First-principles data

When a (120)-oriented Mg1 O4 Zn3 surface (Pmn21) is calculated with DFT (r2SCAN), the surface energy is 1.24 J/m². We ran DFT (r2SCAN) on Ga4 Sc1 Ti2 (I4/mmm) and found that its largest atomic moment is 0.66 μB, its magnetisation is 0.00 T, its size of the spin polarisation at Fermi level is 0.00 % and its lead of parallel spins over the best other order is -11 meV per magnetic atom. When Se2 Y1 (Immm) is calculated with DFT (r2SCAN), the density is 5.29 g/cm³, the energy above competing phases is 32 meV/atom and the cohesive energy is 4.86 eV/atom. We ran Boltzmann equation in r2SCAN on F6 O1 Ra4 (P42/nmc) and found that its share of the lattice thermal conductivity that is tunnelling between modes at 300 K by the Boltzmann equation in r2SCAN is 6.47 %, its ratio of the best direction's lattice thermal conductivity to the worst's at 300 K by the Boltzmann equation in r2SCAN is 1.16, its lattice thermal conductivity in its worst direction at 300 K by the Boltzmann equation in r2SCAN is 3.44 W/(m K), its mean width of the phonons, as a share of their frequency, at 300 K by the Boltzmann equation in r2SCAN is 3.49 % and its mean lattice thermal conductivity in r2SCAN at 300 K is 3.81 W/(m K). When Al3 Ga1 N4 (Pm) is calculated with hybrid DFT (HSE06), the lattice thermal conductivity along a at 300 K by the Boltzmann equation in HSE06 is 121.98 W/(m K), the lattice thermal conductivity along b at 300 K by the Boltzmann equation in HSE06 is 175.93 W/(m K), the lattice thermal conductivity along c at 300 K by the Boltzmann equation in HSE06 is 130.21 W/(m K), the free path beyond which half of the heat is carried at 300 K by the Boltzmann equation in HSE06 is 511.0 nm, the mean lattice thermal conductivity with one isotope of each element at 300 K by the Boltzmann equation in HSE06 is 148.23 W/(m K) and the share of the heat-carrying phonons' scattering that is by four-phonon collisions at 300 K by the Boltzmann equation in HSE06 is 1.8 %. We ran hybrid DFT (HSE06) on LiLa4GaO8 (Cmmm) and found that its net moment is 0.00 μB per atom. We ran DFT (r2SCAN) on Cd1 Te1 and found that its theoretical Kane energy of the transition across the least direct gap is 12.11 eV. When Al1 Ni1 Ta1 (Amm2) is calculated with DFT (r2SCAN) (remark: the magnetic order is undecided), the net moment is 0.00 μB per atom. We ran r2SCAN0, of the electrons alone, at long wavelengths on Ca1 Na1 P1 (F-43m) and found that its birefringence is 0.000 and its refractive index is 2.228. We ran r2SCAN+rVV10 on B1 Nb1 Ta1 (Cmcm) and found that its bulk modulus is 242 GPa. We ran a fit to the RPA's screening (on r2SCAN's bands) on ZnGa4As4S (R3m) and found that its inverse range of the screening is 1.20 Å⁻¹. We ran Boltzmann equation in r2SCAN+rVV10 on Ca1 I4 Sn1 (C2/m) (remark: relaxed again to an a axis 7% shorter than its try's) and found that its share of the lattice thermal conductivity that is tunnelling between modes at 300 K by the Boltzmann equation in r2SCAN is 6.43 %, its ratio of the best direction's lattice thermal conductivity to the worst's at 300 K by the Boltzmann equation in r2SCAN is 3.80, its lattice thermal conductivity in its worst direction at 300 K by the Boltzmann equation in r2SCAN is 0.39 W/(m K), its mean width of the phonons, as a share of their frequency, at 300 K by the Boltzmann equation in r2SCAN is 3.55 % and its mean lattice thermal conductivity at 300 K by the Boltzmann equation in r2SCAN is 1.02 W/(m K).